compound  system  method  remark  result
gaseous MgMe  name: methylmagnesium  ωB97M-V//ωB97X-D3(BJ)  -  Mg(3s) character of the hole left by vertical ionisation 65 %; C(2p) character of the hole left by vertical ionisation 19 %; C(2s) character of the hole left by vertical ionisation 5 %; fraction of the orbital vacated by vertical ionization not spanned by the occupied free-atom shells 12 %; root-mean-square orbital radius r_rms of the electron removed by vertical ionization 2.0 Å
gaseous MgO  name: magnesium monoxide  ωB97M-V//ωB97X-D3(BJ)  spin-contaminated  Mg(3s) character of the hole left by vertical ionisation 74 %; O(2p) character of the hole left by vertical ionisation 12 %; fraction of the orbital vacated by vertical ionization not spanned by the occupied free-atom shells 12 %; root-mean-square orbital radius r_rms of the electron removed by vertical ionization 1.9 Å